Computed values

the aqueous cleavage of the Ga-N bond of Ga(OH)2(H2O)-NHGa(OH)2(H2O) (a cluster model of GaN) by H2O2 (keeping its O-O bond) (with 3 extra explicit water molecules and 1 M etchant, route where the new group first attaches to the metal) was studied in LC-ωPBE-D3(BJ)/SMD//B3LYP-D4 (remark: this method missed its lab check; the change with temperature is unreliable; the metal has fewer neighbors than in many solids, so may react far more easily than its film; the metal may hold too few waters; ωB97M-V's barriers on metals are below measured ones; forms with a further bridge, which can be much lower, were left out), where its log10 of the Eyring rate constant per bond (s⁻¹) at 80 °C and 1 M etchant equals 0.3. A P atom (bonded to 3 H, and to Ti of the surface) of intact adsorbed PH3 on clean (100)-oriented TiN surface (surface coverage 0.86 nm⁻²) was studied in PBEsol ΔSCF on r2SCAN+rVV10 geometries (remark: not checked against measurements), where its P 2p3/2 binding energy shift relative to P bonded to 3 H in gas-phase PH3, with the work function of the adsorbate-free surface added equals -2.45 eV. Within hybrid DFT (HSE06), Hf5Pd9P7 (Amm2) (r2SCAN structure, axes a < c < b) is found to have a specific Sharvin conductance, (001) plane of 0.142 ×10¹⁵ S/m², a specific Sharvin conductance, (100) plane of 0.171 ×10¹⁵ S/m², a specific Sharvin conductance, (010) plane of 0.0960 ×10¹⁵ S/m², a specific Sharvin conductance, (110) plane of 0.169 ×10¹⁵ S/m², a specific Sharvin conductance, (101) plane of 0.177 ×10¹⁵ S/m² and a specific Sharvin conductance, (011) plane of 0.141 ×10¹⁵ S/m². Within DFT (r2SCAN), an O atom (bonded to 1 Ga and 3 Zn; 2.88 Å from the defect) at an O vacancy holding one H (charge -1; as H on metal; the missing O was bonded to 1 In, 1 Ga and 2 Zn; nearest metals Ga at 1.5 Å, In at 1.9 Å, Zn at 2.2 Å, In at 3.0 Å and In at 3.6 Å) in amorphous multicomponent oxide with In, Ga and Zn cations in a mole ratio of 2:1:2 (remark: such values missed their lab check; a learned potential made the glass; metals trap two of the electrons, and in HSE06 such forms are almost never as stable as charge +1) is found to have a ¹⁷O QCC (C_Q) of -2.78 MHz and an EFG asymmetry parameter η of 0.81.